Simulation summary

[Hg(C10H12N2O8)(H2O)]²⁻ in aqueous solution (distorted capped trigonal prismatic, singlet, ligand bound by 2 amine N and 4 carboxyl O; ligand, in any protonation state: ethylenediaminetetraacetate) was studied in ωB97M-V/SMD//B3LYP-D4 with no outer waters, where its Hg partial atomic charge (IAO) equals 1.44 e, its intrinsic atomic orbital charge on the ethylenediaminetetraacetate ligand equals -3.43 e, its sum of IAO atomic charges over the coordinated water molecule equals -0.01 e and its net atomic charge of the most positive H from IAO population analysis equals 0.414 e.